Computed values

Within HSE06 ΔSCF on r2SCAN+rVV10 geometries, a surface In atom (bonded to 3 P, and to O of the adsorbate; 0.5 Å below the adsorbate-free surface's top heavy atom) beside intact adsorbed RuO4 on bare InP(110) (coverage 0.68 per nm²) (remark: its lab check passed, but had no case like this; partly dissociated, with a bond stretched by over 18%; its calibration, in a metal, may not carry over; at best metastable, as a reacted form is lower) is found to have an In 3d5/2 core-level binding energy (CLBE, from the surface's pre-adsorption vacuum level, aligned to one measured peak) of 449.47 eV.